formula & symmetry & case & method & remark & result \\
\hline
F diffusion along the Σ11 (332)[1-10] symmetric tilt grain boundary in bcc Mo & - & - & GGA-PBEsol & the same calculation in r2SCAN missed its lab check & E_m(F_i) along [11̄0] 2.10 eV; E_m(F_i) along [113̄] 0.99 eV \\
pristine Ru(0001) & - & Si atom (bonded to 2 H and 2 N) of intact adsorbed SiH2(NHtBu)2, adsorbate coverage of 0.63 per nm² & r2SCAN on r2SCAN+rVV10 geometries & at best metastable, as a reacted form is lower & Q_Bader of Si (ground state) 2.87 e; QTAIM charge of Si in the presence of the core hole, including the hole's charge 2.44 e; ΔN_Bader of the adsorbate (core-hole state minus ground state, overestimates charge transfer) 0.33 \\
BN & F4̄3m & complex formed by the H interstitial and a substitutional Mg impurity at the B site, charge +1, spin 1/2, about Cs symmetry, nucleus: B with 4 N at 1.52 to 1.57 Å, 1.52 Å from the atom with the most spin, mean of 2 alike & DD-PBE0 on HSE06 geometries & probably depends on the cell's size & isotropic component of the boron-11 hyperfine interaction -14.3 MHz; axial part b of the boron-11 hyperfine tensor (where A∥ = a + 2b) 1.38 MHz; C_Q(¹¹B) -0.33 MHz; ∫(ρ↑ − ρ↓) dV over the atom's Voronoi cell -0.002 electrons \\
gas-phase dissociative ionization e⁻ + SbMe2(tBu) → SbMe2 + tBu⁺ + 2 e⁻ & - & - & CCSD(T)//ωB97X-D3(BJ) & not checked against measurements & thermodynamic threshold (T = 0 K) 9.02 eV \\
In₂O₃ in the amorphous phase & - & O atom (bonded to 4 In; 3.07 Å from the defect) at an O vacancy (charge 0; the missing O was bonded to 4 In; nearest metals In at 1.7 Å, In at 2.0 Å, In at 2.3 Å, In at 2.7 Å and In at 3.4 Å) & r²SCAN & not checked against measurements; a learned potential made the glass; with the core hole its sign may differ & initial-state O 1s core-level binding energy shift relative to the O average in the defect-free film 0.45 eV; defect-induced initial-state shift in the O 1s binding energy of the same atom 0.16 eV \\
α-cristobalite SiO2(101) with 4.9 single silanols per nm² & - & band of the O-H stretch of weakly hydrogen-bonded OH bonded to Si (2 modes per cell) at the reacting site after the step O-H* + SiMe3(NMe2) → O-SiMe3* + HNMe2, 1.6 nm² cell & GGA-PBEsol & not checked against measurements; the product may have lower forms & infrared intensity I_⊥ (per cell, field perpendicular to the surface plane) 100 km/mol \\
amorphous indium-zinc oxide (5:1 In:Zn) & - & O atom (bonded to 3 In at 2.07 to 2.12 Å), defect-free, melt-quenched sample 7 & r²SCAN & such values missed their lab check; a learned potential made the glass & ¹⁷O quadrupole coupling constant (C_Q) 5.81 MHz; EFG asymmetry parameter η 0.29 \\
amorphous indium-zinc oxide (1:5 In:Zn) & - & Zn atom (bonded to 4 O; 2.54 Å from the defect) at interstitial H (charge -1; as a hydroxyl; nearest metals Zn at 2.4 Å, Zn at 2.4 Å, Zn at 2.5 Å, Zn at 2.6 Å and Zn at 2.6 Å) & r²SCAN & not checked against measurements; a learned potential made the glass; it may ionize in a larger cell; metals trap two of the electrons, and in HSE06 such forms are almost never as stable as charge +1; includes a lasting rearrangement of the glass; without the cell's charged background, about 0.2 eV higher per unit of positive charge; with the core hole its sign may differ & initial-state Zn 1s core-level binding energy shift relative to the Zn average in the defect-free film 0.26 eV; defect-induced initial-state shift in the Zn 1s binding energy of the same atom 0.12 eV \\
amorphous GeS2 & - & reaction S-S + CH3OH → S-OCH3 + H-S of one molecule with one S-S bond, at one 2.06 Å bond picked as typical, with the attacked S bonded to 1 S and 1 Ge, and the leaving S to 2 S at an angle of 107° to the bond & rev-vdW-DF2 on r2SCAN+rVV10 geometries & the same calculation in r2SCAN+rVV10 missed its lab check on reaction energies; a learned potential made the glass & overall reaction energy from the free gas molecule and guest-free glass to the product (negative if downhill) 0.63 eV \\
amorphous In-Ga oxide (In:Ga = 1:2) & - & O atom (bonded to 3 Ga at 1.84 to 1.90 Å), defect-free, quenched sample 7 & HSE06 on r2SCAN geometries & such values missed their lab check; a learned potential made the glass & ¹⁷O quadrupole coupling constant (C_Q) 6.32 MHz \\
Cu & Fm3̄m & pair of substitutional cobalt (replacing copper) and interstitial carbon atoms, 108-site supercell, pair separation 4.03 Å, 1 common host neighbor, C coordinated by 6 Cu & r²SCAN & not checked against measurements; a lower filling of the d orbitals may be missing & E_b (positive if bound) 0.005 eV \\
transition state of the gas-phase ligand exchange Ni(acac)2 + AlH(CH3)2 → NiH(acac) + Al(acac)(CH3)2 & - & triplet path, step 2 of 2; acac: acetylacetonate & ωB97X-D3(BJ) & - & aluminum–oxygen distance for the bond that the reaction forms 1.82 Å; MBO of the Al–O bond that forms in the reaction 0.92 \\
diamond cubic Si & Fd3̄m & complex formed by C at a substitutional site and Au at a substitutional site, spin magnetic moments of 0 and 1 μB in charge states +1 and 0, respectively & r²SCAN & from an extrapolated curve; such values missed their lab check & E(q = 0, R_eq of q = +1) − E(q = 0, R_eq of q = 0) 0.06 eV; HR factor, q = 0, starting at the q = +1 geometry 2.8 \\
MgZnO₂(Pmc21):Sb_Mg 12.5%, 2.6×10²¹ cm⁻³ & - & chemically ordered alloy, supercell of neutral dopants, lattice constants from undoped r2SCAN, m dopant site, SOC not included & r²SCAN & not checked against measurements; the host is distorted throughout the cell; another form is close in energy, and other methods may prefer it; one dopant per cell can't show mixed charge states & number of free carriers per dopant atom in the host bands 0.00 \\
hydrogenated amorphous silicon carbonitride (a-SiCN:H, 21 at.% H, Si₄₆N₃₂C₂₆H₂₈ cell) & - & reaction Si-C + H2 → Si-H + H-C of one molecule with one Si-C bond, mean value for 3 representative bonds & r2SCAN+rVV10 & this method missed its lab check on reaction energies; the glass is a bond-switching model; this glass's gap and easiest reactions may be those of defects & overall reaction energy from the free gas molecule and guest-free glass to the product (negative if downhill) 1.61 eV \\
HfO₂ over a SiO₂ interfacial layer on Si(110) & - & Si dangling bond (backed by three Si, a centre of the Pb family) with added F near the interface, 0.6 Å deep in Si, interface 4, bottom Si(110)/SiO₂ interface & HSE & one site in one model; the site was built around H, so may be tight; a lower structure may be missing; not checked against measurements & energy released on binding a free F atom, with the defect in charge state 0 both before and after 5.63 eV; dissociation energy to release a free F atom with the Fermi level at the VBM of Si (positive if bound) 5.63 eV; E_bind (isolated F atom reference, E_F = E_V + E_g/2 of Si, > 0 if bound) 5.63 eV; binding energy E_b with respect to a free F atom (E_F at the Si CBM, E_b > 0 if bound) 5.39 eV \\
bare Co(0001) surface & - & band of the C-H stretch of CH bonded to two C (2 modes per cell) at the reacting site after the step aniline → NHPh* + H* (aniline dissociates at a bond to H), supercell cross-section 0.8 nm² & GGA-PBEsol & the product may have lower forms & mean bond distance of the stretching bonds 1.109 Å \\
bilayer of GaSe-type Ga2SeTe (Te-Ga-Ga-Se from the bottom) on SnSe2 in AbC AccA stacking & - & stacking notation starts at the bottom, capitals mark anions, common in-plane lattice imposed on the layers & HSE06 on r2SCAN+rVV10 geometries & not checked against measurements & valence band edge E_v at the zone centre relative to the vacuum above the top surface -5.699 eV; layer 1 character of the valence-band maximum (bottom layer = 1) 0.00 %; layer 2 character of the valence-band maximum (bottom layer = 1) 100 %; conduction band edge at M with respect to the vacuum level above the slab -5.308 eV; contribution of layer 1 from the bottom to the conduction band minimum 96 %; contribution of layer 2 from the bottom to the conduction band minimum 4 % \\
CoAl & Pm3̄m & shear plane (123), shear direction [111̄], remaining stresses zero & GGA-PBEsol & - & Cauchy shear stress at 1.4% shear strain 1.48 GPa; Cauchy shear stress at 3.5% shear strain 3.83 GPa; Cauchy shear stress at 7% shear strain 7.43 GPa; Cauchy shear stress at 10.5% shear strain 10.7 GPa; Cauchy shear stress at 14% shear strain 13.6 GPa; Cauchy shear stress at 17.5% shear strain 15.8 GPa \\
cubic La₂O₃ & - & substitutional Pt impurity at the La site, 24d site, 6-fold O coordination, mean distance 2.45 Å & r2SCAN with HSE06 band edges & spin-orbit coupling matters here, and is left out; less sure for a partly filled d or f shell; r2SCAN misplaces the host's 4f levels; a charge may not be stable; the carriers may be the host's own; the host's gap may be too narrow & (4+/3+) transition level above the valence band 0.25 eV; (4+/3+) transition level below the conduction band 4.68 eV \\
bare TiN(100) & - & ordered monolayer of the carboxylic acid C12H22O2 (R-COOH → RCOO* + ½ H2, R = undec-10-enyl), 4.48 molecules per nm², 2 per cell & BEEF-vdW on rev-vdW-DF2 geometries & not checked against measurements & reaction energy per molecule relative to the uncoated surface and gas-phase molecules (negative = favorable) -2.80 eV; substrate workfunction (WF) before SAM deposition 3.14 eV \\
an O vacancy near the interface of amorphous La2O3 on amorphous HfO2 & - & 2.3 Å into the amorphous HfO2 from interface 1, at a site bonded to 3 Hf, Fermi level at the VBM of amorphous La2O3, against O2 molecules & r²SCAN & one site in one model; not converged with the cell's size; a lower structure may be missing; not checked against measurements & defect formation energy in charge state +2 0.43 eV \\
the reaction NH3* → NH2* + H* on Ir(211) precovered with 1.6 acac per nm² & - & 1.82 nm² cell, acac: acetylacetonate & r2SCAN+rVV10//rev-vdW-DF2 & the same calculation in rev-vdW-DF2 missed its lab check on clean surfaces' barriers; the layer has a lower arrangement that the search missed; counts from the reactant's rearranged layer; the search may have missed a lower arrangement of the layer & E_a,rev (from separately adsorbed products) 1.69 eV \\
zinc blende GaN with Mg on 8.33% of the cation sites and Ge on 8.33% of the cation sites & - & stress-free, one quasi-random Ga40Mg4Ge4N48 cell & r²SCAN & not checked against measurements & ΔE relative to wurtzite -0.3 meV per formula unit \\
amorphous mixed oxide of indium, gallium and zinc in the atomic proportions 2:3:1 & - & O atom (bonded to 1 In and 2 Ga; 2.36 Å from the defect) at an O vacancy with one H 2.6 Å away (charge -1; as H on metal; the missing O was bonded to 3 In; the metals nearest to the vacant site are In at 1.5 Å, In at 2.0 Å, In at 2.3 Å, Ga at 3.1 Å and Zn at 3.2 Å) & HSE06 on r2SCAN geometries & such values missed their lab check; a learned potential made the glass; metals trap two of the electrons, and in HSE06 such forms are almost never as stable as charge +1 & ¹⁷O quadrupole coupling constant (C_Q) 5.16 MHz \\
theta-TaN(0001) terminated by Ta & - & ordered monolayer of the thiol C4H10S (R-SH → RS* + ½ H2, R = butyl) & rev-vdW-DF2 & this kind of calculation missed its lab check & molecular areal density of lowest energy per molecule (candidates 3.84, 4.48 and 5.38) 4.48 molecules/nm² \\
zinc-blende GaP & F-43m & S on P's site next to S on P's site, charge +1, spin 1/2, about C2v symmetry, nucleus: Ga with 2 P at 2.39 to 2.40 Å and 2 S at 2.53 Å, with the most spin & HSE & this charge is never the stable one & ∫(ρ↑ − ρ↓) dV over the atom's Voronoi cell 0.322 electrons; s-orbital spin population in the atom's PAW sphere 0.220 electrons; net p-electron spin within the atom's projector augmented-wave sphere 0.083 electrons; integrated d spin density inside the atomic PAW sphere -0.001 electrons \\
TiSi₂ & Cmcm & interstitial Br (Brᵢ) diffusion, resting state: Br_Si + kicked-out Si & RPBE on rescaled r2SCAN geometries & not checked against measurements; the lowest interstitial has a host atom off its site, which may take a high barrier to reach; the small cell strains the saddle, raising its energy; one hop wasn't confirmed by a DFT saddle, so a barrier may be higher; a lower path may have been missed; reaching this path from the most stable site may cost more & migration energy E_m within the (010) plane excluding ZPE 1.43 eV; energy barrier to diffusion parallel to the (010) plane with zero-point vibrational energy from r2SCAN 1.43 eV \\
MoH2Cp2 adsorbed on Si-terminated tetragonal MoSi2(112) precovered with 19.4 Mo per nm² & - & cell cross-section 1.65 nm^2 & r2SCAN+rVV10//rev-vdW-DF2 & the same calculation in rev-vdW-DF2 missed its lab check on clean surfaces; an adsorbate's ring lies on the surface, and has nearly left its metal; an adsorbed state may be short-lived & E_ads (negative if bound) -4.92 eV \\
Ge & Fd3̄m & substitutional Ti on the Ge site at the 90° Shockley partial dislocation, Burgers vector 1/6⟨112⟩, line along ⟨110⟩, glide plane (111), core structure: glide set, with the single-period reconstruction, one defect per 16.1 Å of line & r²SCAN & - & nearest-neighbour distance of Ti in the bulk, charge state -1 2.51 Å; Lowdin charge of Ti, bulk defect in charge state -1 0.87 e; Hirshfeld moment on the Ti atom in the bulk crystal (q = -1) 0.84 Bohr magnetons \\
the reaction Si3H8* → SiH3SiHSiH3* + H* on Si-terminated IrSi(011) (axes b < a < c) precovered with 7.6 Si per nm² & - & 1.57 nm² cell & harmonic transition-state theory on RPBE//rev-vdW-DF2 & the reactant is unbound in this method, so this means little & lg(k_fwd/s⁻¹) at 200 °C 10.0; lg(k_fwd/s⁻¹) at 300 °C 10.3; lg(k_fwd/s⁻¹) at 400 °C 10.5 \\
freestanding (100)-oriented antipolar Pbca ZrO₂ thin film with a thickness of 6 cation layers & - & indexed using lattice parameters 10.1, 5.3 and 5.1 Å, applied biaxial strain of -3%, nothing adsorbed & r2SCAN+rVV10 & not checked against measurements; it may have no barrier to the lower form; only metastable & mean M–(μ_2-O) bond distance on the face with the higher vacuum energy level 2.01 Å; Bader charge averaged over O atoms bound to 2 cations on the face of higher vacuum level -1.27 e; mean M–(μ_3-O) bond distance on the face with the higher vacuum energy level 2.09 Å; Bader charge averaged over O atoms bound to 3 cations on the face of higher vacuum level -1.32 e; mean M–(μ_4-O) bond distance on the face with the higher vacuum energy level 2.24 Å; Bader charge averaged over O atoms bound to 4 cations on the face of higher vacuum level -1.34 e \\